Calculations on Bi substituting for Hg in HgBa2CuO4 [P4/mmm] (1 in 4) with DFT-LDA yield a density of states within about 0.4 eV of the Fermi level of 0.168 states/eV per atom.

Calculations on a neutral vacant niobium site in NbO (niobium monoxide) [Pm3̄m, no. 221] (24-atom cell) with r2SCAN meta-GGA yield a density of states within about 0.4 eV of the Fermi level of 0.336 states/eV per atom.

Calculations on silver replacing palladium in Hf-Pd-Al compound HfPdAl [F4̄3m, no. 216] (6.25% Ag) with GGA-PBEsol (remark: doubtful) yield a density of states within about 0.4 eV of the Fermi level of 1.080 states/eV per atom.

Calculations on LiAl [R-3m] (under +2% of biaxial strain in the (111) plane) with GGA-PBEsol yield a density of states within about 0.4 eV of the Fermi level of 0.189 states/eV per atom.

With GGA-PBEsol, we obtain for TaW₂N₃ (tantalum tungsten nitride) [P6̄m2, no. 187] a density of states within about 0.4 eV of the Fermi level of 0.460 states/eV per atom.

With PBE+D3(BJ), we obtain for antimony replacing molybdenum in TaWMo₂Se₈ (tantalum tungsten molybdenum selenide) [P6̄m2, no. 187] (25% Sb) a density of states within about 0.4 eV of the Fermi level of 0.263 states/eV per atom.

Calculations on Fe₂AsCl [P4mm, no. 99] with DFT-LDA yield a density of states within about 0.4 eV of the Fermi level of 0.678 states/eV per atom, a spin polarisation near the Fermi level of -8.09 % and a largest spin moment on one atom of 1.984 μB.

With vdW-DF-C09, we obtain for phosphorus replacing oxygen in rock-salt cadmium oxide (1 in 16) a density of states within about 0.4 eV of the Fermi level of 0.170 states/eV per atom.

Calculations on tantalum replacing hafnium (site 2 of 3) in Hf₅TiN₆ (hafnium titanium nitride) [P3̄m1, no. 164] (1 in 20) with r2SCAN meta-GGA yield a density of states within about 0.4 eV of the Fermi level of 0.314 states/eV per atom.

Calculations on gallium replacing aluminum in TaAlB₄ (tantalum aluminum boride) [Pmmm, no. 47] (1 in 4) with GGA-PBE yield a density of states within about 0.4 eV of the Fermi level of 0.201 states/eV per atom.

With DFT-LDA, we obtain for a free-standing 2D crystal of SnPtS₂Se₂ (remark: doubtful: the average over energy may be far from the value at the Fermi level itself, and can even change the other way) a density of states within about 0.4 eV of the Fermi level of 0.014 states/eV per atom.

With GGA-PBE, we obtain for Mn substituting for Fe in bcc Fe [Im-3m] (3.12% Mn) a density of states within about 0.4 eV of the Fermi level of 0.940 states/eV per atom, a spin polarisation near the Fermi level of 31.62 %, a net spin moment of the cell of 65.88 μB and a largest spin moment on one atom of 2.247 μB.

With LAK, we obtain for SbAs (antimony arsenide) [R3m, no. 160] a density of states within about 0.4 eV of the Fermi level of 0.127 states/eV per atom.

Calculations on a neutral vacant silicon site in CoNi₃Si₈ (cobalt nickel silicide) [Pm3̄m, no. 221] (24-atom cell) with DFT-LDA yield a density of states within about 0.4 eV of the Fermi level of 0.282 states/eV per atom.

With GGA-PBEsol, we obtain for a neutral vacant ruthenium site in modified-fluorite ruthenium dioxide (24-atom cell) a density of states within about 0.4 eV of the Fermi level of 0.624 states/eV per atom.

With GGA-PBEsol, we obtain for antimony replacing arsenic (next to 3 Hf and 3 Zr) in HfZrAs₂ (hafnium zirconium arsenide) [P6̄m2, no. 187] (6.25% Sb) a density of states within about 0.4 eV of the Fermi level of 0.357 states/eV per atom.

With DFT-LDA, we obtain for a neutral vacant molybdenum site in MoB₄ (molybdenum tetraboride) [Immm, no. 71] (25-atom cell) (remark: doubtful: the average over energy may be far from the value at the Fermi level itself, and can even change the other way) a density of states within about 0.4 eV of the Fermi level of 0.200 states/eV per atom.

With GGA-PBEsol, we obtain for As substituting for P (next to 3 Al and 1 In) in In2AlN2P [P3m1] (1 in 6) a density of states within about 0.4 eV of the Fermi level of 0.080 states/eV per atom.

Calculations on a substitutional gold impurity in Ag (silver) (3.7% Au) with GGA-PBE yield a density of states within about 0.4 eV of the Fermi level of 0.311 states/eV per atom.

Calculations on a neutral vacant titanium site (site 3 of 4) in HfTi₇N₄ (hafnium titanium nitride) [Amm2, no. 38] (24-atom cell) with GGA-PBEsol yield a density of states within about 0.4 eV of the Fermi level of 0.606 states/eV per atom.

Calculations on molybdenum replacing niobium in δ′-niobium nitride (1 in 18) with GGA-PBE yield a density of states within about 0.4 eV of the Fermi level of 0.195 states/eV per atom.

With GGA-PBE, we obtain for Ge (germanium) a density of states within about 0.4 eV of the Fermi level of 0.023 states/eV per atom.

With r2SCAN meta-GGA, we obtain for the Cu-Ni-Al compound Cu₅NiAl₂ [Pn3̄m, no. 224] a density of states within about 0.4 eV of the Fermi level of 0.351 states/eV per atom.

Calculations on iodine replacing tellurium (site 2 of 4) in NbW₃Se₂S₂Te₄ [Pm, no. 6] (12.5% I) with PBE+D3(BJ) (remark: doubtful: the average over energy may be far from the value at the Fermi level itself, and can even change the other way) yield a density of states within about 0.4 eV of the Fermi level of 0.325 states/eV per atom.

With r2SCAN meta-GGA, we obtain for tantalum replacing molybdenum in MoSiC₂ [P6₃mc, no. 186] (5.56% Ta) (remark: doubtful: the cells may differ in a second way, such as a distortion that only some of them made, so their differences needn't come from the stated change) a density of states within about 0.4 eV of the Fermi level of 0.395 states/eV per atom.

Calculations on Ti₂Ta₂C₃ (titanium tantalum carbide) [R3m, no. 160] with GGA-PBE (remark: doubtful: the average over energy may be far from the value at the Fermi level itself, and can even change the other way) yield a density of states within about 0.4 eV of the Fermi level of 0.593 states/eV per atom.

Calculations on gallium replacing silicon in Sn₃SiGe₄ [P3m1, no. 156] (1 in 4) with GGA-PBE yield a density of states within about 0.4 eV of the Fermi level of 0.130 states/eV per atom.

Calculations on RuBr₃ (ruthenium(III) bromide) [P6₃/mcm, no. 193] with optB88-vdW yield a density of states within about 0.4 eV of the Fermi level of 0.612 states/eV per atom.

With r2SCAN meta-GGA, we obtain for a neutral tantalum antisite on the niobium site (next to 2 As and 4 P) in TaNb₃AsP₃ [Pmm2, no. 25] (32-atom cell) a density of states within about 0.4 eV of the Fermi level of 0.209 states/eV per atom.

With r2SCAN meta-GGA, we obtain for ZrTa₂Si₆ (zirconium tantalum silicide) [C222, no. 21] a density of states within about 0.4 eV of the Fermi level of 0.227 states/eV per atom.

With SCAN, we obtain for the Ba-Pt compound BaPt₅ [P6/mmm, no. 191] (remark: doubtful: the average over energy may be far from the value at the Fermi level itself, and can even change the other way) a density of states within about 0.4 eV of the Fermi level of 0.587 states/eV per atom.

With GGA-PBE, we obtain for aluminum replacing arsenic in V₆SiAs [Pm3̄, no. 200] (1 in 4) (remark: doubtful) a density of states within about 0.4 eV of the Fermi level of 1.050 states/eV per atom.